First-principles data

BaAuIn2Si (barium gold indium silicide) (I4mm, no. 107), neutral point defect Si_{Au}, 25-atom simulation cell by r2SCAN → largest shift of a host atom 0.082 Å
alpha-Rb2Te (Pnma) by HISS → calculated band gap 2.77 eV; vs experiment: Rb2Te (phase not stated): band gap = 3.3 eV
Ge2K2O7Pb2 (P-3, no. 147), (10-10)-oriented surface, thickness t = 10.0 Å by r2SCAN → calculated band gap 2.81 eV
Sr-Rh-Ni-Ga compound SrRhNiGa2 (I-4m2, no. 119), (100)-oriented surface, thickness t = 6.2 Å by PET-OMat-S (machine-learned potential) → surface energy 1.03 J/m2
Fe-Co compound Fe5Co (P-3m1, no. 164) by r2SCAN → net magnetic moment 2.49 μB/atom
Fe-Ir-Co compound FeIr4Co3 (C2/m, no. 12), point defect Ru_{Ir}, 1/16 substitution by HSE06 → density of states within about 0.4 eV of the Fermi level 0.553 states/eV per atom, spin polarisation near the Fermi level 8.29 %, net spin moment of the cell 47.69 μB, largest spin moment on one atom 3.541 μB
Cs2UI6 (cesium uranium iodide) (Fm-3m, no. 225) by HSE06 → net magnetic moment 0.22 μB/atom
Mg2AlIn3Te8 (C2) by PBEsol → mean electron effective mass 0.13 m_e
Hf-Pt-Au compound HfPt2Au (P4/mmm, no. 123) by MACE-MPA-0 (machine-learned potential) (remark: without LO-TO splitting) → highest zone-center phonon frequency 149 cm-1
MgZn6Te7 (magnesium zinc telluride) (R3m, no. 160) by LMBJ → calculated widest gap near the Fermi level 2.504 eV, calculated gap between filled and empty levels 2.504 eV
NaIn2I3 (sodium indium iodide) (Immm, no. 71), (001)-oriented surface, thickness t = 7.2 Å by HSE06 → surface energy 0.11 J/m2
AlClS (P3m1, no. 156) by HSE06+D3 → volume 24.0 Å³/atom
I4STl6 (P4/mnc, no. 128), neutral point defect V_{Tl} (site 2 of 2), vs. pure elements, 44 atoms/cell by PET-OMat-S (machine-learned potential) → formation energy 1.00 eV
S4Se2TaW2 (Cm, no. 8), 2D sheet, thickness 1 layer by rVV10 → calculated band gap 0.00 eV
Ti-Ir-Rh-In compound Ti3IrRhIn3 (P-6, no. 174), neutral point defect Rh_{In}, 24-atom simulation cell by PBEsol → density of states within about 0.4 eV of the Fermi level 0.684 states/eV per atom
Mg2CdZnTe4 (magnesium cadmium zinc telluride) (Pmm2, no. 25), neutral point defect V_{Te} (next to 2 Cd and 2 Mg), 32-atom simulation cell by HSE06 → mean outward shift of the defect site's first shell of neighbours -0.207 Å, largest shift of a host atom 0.850 Å